| crystal | space group | case | functional | remark | result |
|---|---|---|---|---|---|
| trigonal SiO2 (silica) | No. 152 | (01-12) facet, α-quartz structure, 16.0 Å slab, relaxed in the 1×1 cell, cut between atomic planes 0.23 Å apart, with O outermost on one side and Si on the other, on the side cut with Si outermost, for the O atom 0.68 Å below the outermost atom | r²SCAN | a lower magnetic state may have been missed; may depend on the slab's thickness; the slab may have begun to change phase, so it may depend on the thickness; the clean faces are a reconstruction, which may need heat to form; the indices depend on the axes' setting, which may be turned 180° about c from the usual one | outward displacement from the bulk site -0.25 Å; lateral displacement from the bulk site 0.61 Å; Bader charge -1.62 e; shortest O-Si distance 1.69 Å |
| In-Zn-O in the amorphous phase (In:Zn at. ratio 1:1) | - | Zn atom (bonded to 4 O; 3.38 Å from the defect) at an O vacancy holding one H (charge +1; as H on metal; the missing O was bonded to 3 In; nearest metals In at 1.9 Å, In at 2.3 Å, In at 2.6 Å, Zn at 3.3 Å and Zn at 3.3 Å) | r²SCAN | not checked against measurements; a learned potential made the glass; includes a lasting rearrangement of the glass; without the cell's charged background, about 0.2 eV higher per unit of positive charge; with the core hole its sign may differ | initial-state Zn 1s binding-energy shift (relative to its element's mean in the defect-free film) 0.13 eV; initial-state Zn 1s binding-energy shift (relative to the same atom without the defect) 0.04 eV |
| gas-phase ligand-exchange reaction MoH2Cl3 + AlH3 → MoH3Cl2 + AlH2Cl | - | - | ωB97X-D3(BJ) | - | Mo-Cl distance (reacting bond in the first reactant) 2.25 Å; Mo-Cl Mayer bond order (reacting bond in the first reactant) 1.08; Hirshfeld charge on the Mo in the first reactant 0.56 e; Al-H distance (reacting bond in the second reactant) 1.59 Å; Al-H Mayer bond order (reacting bond in the second reactant) 0.95; Hirshfeld charge on the Al in the second reactant 0.49 e |
| a-InGaZnO (In:Ga:Zn = 1:3:2) | - | O atom (bonded to 1 In and 2 Ga; 3.61 Å from the defect) at interstitial H (charge +1; as a hydroxyl; nearest metals Zn at 2.2 Å, Zn at 2.4 Å, In at 2.6 Å, Zn at 2.6 Å and Ga at 2.9 Å) | HSE06 on r2SCAN geometries | such values missed their lab check; a learned potential made the glass | quadrupole coupling C_Q of ¹⁷O 5.97 MHz |
| elementary step SiHBr* + * → SiH* + Br* on Mo5Si3(110) with Si termination | - | - | harmonic transition-state theory on RPBE//rev-vdW-DF2 | - | log10 of the forward rate constant in s⁻¹ (200 °C) 5.6; log10 of the forward rate constant in s⁻¹ (300 °C) 6.8; log10 of the forward rate constant in s⁻¹ (400 °C) 7.6; log10 of the backward rate constant in s⁻¹ (300 °C, per site at unit coverages) 4.2 |
| H/3C-SiC(001)-2×1 | - | reaction H* + H* → H2(g) (recombinative desorption) at the two atoms of one dimer (Si-H and Si-H), 1.52 nm² cell | RPBE//r2SCAN+rVV10 | not checked against measurements; other bonds change too | reaction energy (to the separated products) 2.64 eV; reaction energy (to the adsorbed products, before desorption) 2.78 eV; desorption energy of the gaseous product -0.14 eV |
| the reaction Ni(tmeda)* → Ni* + tmeda* on Si-terminated NiSi2(111) precovered with 5.2 Cl per nm² | - | 1.15 nm² cell, tmeda: tetramethylethylenediamine | RPBE//rev-vdW-DF2 | this method puts whole depositions too far uphill | reaction energy (each species adsorbed separately) 0.53 eV |
| the reaction AlH3(N(CH3)3)* → AlH2(N(CH3)3)* + H* on Al-terminated θ-CuAl2(001) precovered with 2.2 Me-amd per nm² | - | 1.83 nm² cell, Me-amd: N,N'-dimethylacetamidinate | harmonic transition-state theory on optB88-vdW//rev-vdW-DF2 | the same calculation in rev-vdW-DF2 missed its lab check on clean surfaces' barriers; the layer has a lower arrangement that the search missed; the layer rearranges into a higher form than its reference, and a lower one may exist; may be too fast, as any rise to the separated fragments isn't counted | log10 of the forward rate constant in s⁻¹ (200 °C) 3.6; log10 of the forward rate constant in s⁻¹ (300 °C) 5.4; log10 of the forward rate constant in s⁻¹ (400 °C) 6.6; log10 of the reaction probability per collision from the gas (300 °C, if the layer doesn't block it) -1.9 |
| H interstitial near the SiO2/4H-SiC(1-100) interface | - | 5.6 Å into the amorphous SiO2 from interface 2, bonded to 1 O at charge +1, bonded to 1 O at charge -1 | HISS | one site in one model; includes a wider rearrangement of the stack; its rebonding leaves an atom further out short of a bond; involves a charge that breaks a bond of the interface's own; the H stays a proton, with its electrons on the stack's own atoms; not converged with the cell's size; its depth differs with its charge; the same calculation in HSE06 missed its lab check | effective correlation energy U (charge 0) -3.32 eV |
| cubic ScN (scandium nitride) | No. 225 | in tension along [110], other stresses relaxed | r²SCAN | - | Young's modulus (at small strain) 407 GPa |
| Ga-Zn-O in the amorphous phase (Ga:Zn at. ratio 5:1) | - | Zn atom (bonded to 4 O at 1.92 to 2.30 Å), defect-free, quenched sample 5 | LAK on r2SCAN geometries | such values missed their lab check; a learned potential made the glass; the sign means little, as η is near 1 | quadrupole coupling C_Q of ⁶⁷Zn 26.4 MHz |
| In-Zn-O in the amorphous phase (In:Zn at. ratio 5:1) | - | O atom (of a hydroxyl; neighbours In at 2.09 Å (which has 5 O), In at 2.16 Å (6 O); H at 0.978 Å; 0.98 Å from the defect) at an O vacancy holding two H (charge +2; as one H on metal and a hydroxyl; the missing O was bonded to 2 In and 1 Zn; nearest metals Zn at 1.8 Å, In at 2.2 Å, In at 2.5 Å, In at 3.4 Å and In at 3.4 Å) | HSE06 ΔSCF on r2SCAN geometries | a learned potential made the glass; without the cell's charged background, about 0.2 eV higher per unit of positive charge | core-level O 1s binding-energy shift (relative to its element's mean in the defect-free film) 1.74 eV |